Simulation summary

A freestanding sheet of Sb4S2SeTe3 (Cm, No. 8) (2-layer slab) was studied in vdW-DF-C09 (remark: doubtful), where its electron affinity equals 5.80 eV.

GaAl4P2As3 (I-4m2, No. 119) was studied in DFT-PBEsol (remark: doubtful), where its conduction-band effective mass equals 0.32 m_0.

Within PET-OMat-S (machine-learned potential), tetragonal BaNi2P4 is found to have an average volume per atom of 17.8 Å3/atom.

P substituting for O in Li5AuO4 (C2/m) (1 in 16) was studied in DFT-HSE06, where its calculated largest E_g near the Fermi energy equals 1.628 eV, its calculated energy separation between the highest filled and lowest empty states equals 1.628 eV, its cell spin magnetic moment equals 1 Bohr magnetons and its maximum atom-resolved spin moment equals 0.412 Bohr magnetons.

Within r2SCAN+rVV10, H_i^{0} in CrIr2Rh (Amm2, No. 38) (simulation box of 32 atoms) is found to have an electronic DOS in a window of about ±0.4 eV centered on the Fermi energy of 0.863 states/eV per atom, a spin polarization ratio near the Fermi energy of 32.29 %, a cell spin magnetic moment of 8.884 Bohr magnetons and a maximum atom-resolved spin moment of 2.265 Bohr magnetons.

RbCdInBr6 (P312) was studied in DFT-HSE06 (remark: doubtful), where its hole conductivity effective mass (directional harmonic mean) equals 2.228 m_0.

A neutral Ba vacancy in Ba2Pd3AgIn4 (C222) (30-atom cell, from the pure elements) was studied in DFT-r2SCAN, where its formation energy E_f equals 3.07 eV.

Within SevenNet-l3i5+D3(BJ) (machine-learned potential), Sr2ScBiO6 (R-3, No. 148) is found to have a formation energy from the elements of -2.54 eV/atom.

Within r2SCAN+rVV10, Va_F^{0} in CdOsF6 (R-3, No. 148) (simulation box of 32 atoms) (remark: doubtful: the cells may differ in a second way, such as a distortion that only some of them made, so their differences needn't come from the stated change) is found to have an electronic DOS in a window of about ±0.4 eV centered on the Fermi energy of 0.126 states/eV per atom.

the (001) FeCoNi3 surface (Cmcm, No. 63) (6.9 Å thin film) was studied in BEEF-vdW (remark: doubtful: it includes the strain energy of another functional's geometry), where its E_surf equals 2.32 J m⁻².

Within PBEsol+SOC, a (001) film of Nb2Ru (about 10 Å thick, with V for the outermost Nb) is found to have a net spin moment of 0.74 μB per atom.

K2NaGaI4 (P2/m) was studied in PET-OMat-S (machine-learned potential), where its incompressibility equals 13 GPa.

Within MS-B86bl, BaMnWO6 (P312, No. 149) is found to have a calculated largest E_g near the Fermi energy of 2.337 eV and a calculated energy separation between the highest filled and lowest empty states of 2.337 eV.

Within HISS, the (001) Ca3Y surface (P4/nmm, No. 129) (21.5 Å thin film) is found to have an electronic DOS in a window of about ±0.2 eV centered on the Fermi energy of 0.901 states/eV per atom.

Within MACE-MPA-0 (machine-learned potential), the (001) facet of CaSe2O5 (calcium diselenite) (C2/c, No. 15) (8.0 Å thin film) is found to have an E_surf of 0.22 J m⁻².

the (100) Cu2GeSeTe2 surface (Imm2, No. 44) (4.2 Å thin film) was studied in DFT-r2SCAN, where its electron affinity equals 3.98 eV.